First-principles data

[optB88-vdW//rev-vdW-DF2] MoOCl4* → MoCl4* + O* on Mo(321) already carrying 5.4 × 10¹⁴ Si adatoms/cm², A = 1.11 nm² (remark: the same calculation in rev-vdW-DF2 missed its lab check on clean surfaces' barriers; the barrier may be too high, as the path starts above the reactants' lowest state; further bonds break past the saddle): apparent activation energy relative to the gas-phase reactant = -3.82 eV
[optB88-vdW//rev-vdW-DF2] step (CH3)2NNH2* → N(CH3)2* + NH2* on the (111) surface of iridium precovered with 1.9 (Cp) per nm², A = 1.61 nm² (remark: the same calculation in rev-vdW-DF2 missed its lab check on clean surfaces' barriers; the layer has a lower arrangement that the search missed; any barrier to entering the layer is left out): apparent activation energy relative to the gas-phase reactant = -1.15 eV
[rev-vdW-DF2] HCOOH* → COOH* + H* on Ru(10-15) already carrying 8.9 × 10¹⁴ O adatoms/cm², A = 1.35 nm² (remark: this method missed its lab check on clean surfaces' barriers; the layer rearranges into a higher form than its reference, and a lower one may exist; the search may have missed a lower arrangement of the layer; any barrier to entering the layer is left out): apparent activation energy relative to the gas-phase reactant = 0.02 eV